Simulation summary

HSE06 ΔSCF on r²SCAN+rVV10 geometries gives a surface Zn atom (bonded to 3 O, and to N of the adsorbate; 1.3 Å below the adsorbate-free surface's top heavy atom) beside reacted trisilylamine (split into H8NSi3 (on O and Zn) and H (on Zn)) on hydroxyl-covered wurtzite-type ZnO(0001) bearing 5.6 bridge-bonded OH groups per square nanometer (coverage = 0.92/nm2) (remark: its lab check passed, but had no case like this; the slab has an unscreened polarization field; the slab's own field lowers the top's lines by roughly 0.2 eV against the substrate's; other products may be lower) a zinc 2p3/2 core-electron binding energy shift (ΔCEBE) from the same level in the substrate of 0.43 eV.